Calculated properties

- orthorhombic CuIr5Y6 (space group Immm): r²SCAN optical dielectric constant (real part, 633 nm) -6.8, dielectric loss factor ε″ at 633 nm wavelength 11